Simulation summary

Th diffusion along the Σ5 (310)[001] symmetric tilt grain boundary in fcc Ir was studied in PBEsol (remark: the same calculation in r2SCAN missed its lab check), where its migration energy of the substitutional thorium–iridium vacancy complex along [001] equals 3.47 eV, its migration energy of the substitutional thorium–iridium vacancy complex along [13̄0] equals 3.36 eV, its Em(Th_i) along [001], interstitial or interstitialcy equals 3.48 eV and its Em(Th_i) along [13̄0], interstitial or interstitialcy equals 3.72 eV.